DFT results

[PBEsol+DMFT] Ti2IrPtCu2Al2 (P-4m2), neutral Pt vacancy, 32-atom cell: largest paramagnetic-state d-shell local moment at long times = 0.165 μ_B, largest instantaneous d-electron local moment = 1.600 μ_B
[BEEF-vdW] Nb3 Rh1 (Fm-3m, no. 225), (110)-oriented surface, 6.8 Å film: WF = 4.7 eV